DFT results

| Formula | Space group | System | Theory | Remark | Highest-frequency Γ mode without LO–TO splitting [1/cm] |
|---|---|---|---|---|---|
| triclinic Br3ClKOV | P1 | +0.75% biaxial strain parallel to (001) | r2SCAN meta-GGA | without LO-TO splitting | 1018 |